r2SCAN, for one domain at 0 K predicts that o-P₂O₅ has a magnitude of the longitudinal piezoelectric coefficient d33 along c of 11.2 pC/N.